When phosphorus at an interstitial site in orthorhombic diantimony triselenide is calculated with HSE06 (remark: this charge state isn't settled), the minimum P–Se interatomic distance in charge state +3 is 2.21 Å, the minimum P–Se interatomic distance in charge state +1 is 2.25 Å, the minimum P–Se interatomic distance in charge state -1 is 2.19 Å and the minimum P–Se interatomic distance in charge state -3 is 2.30 Å.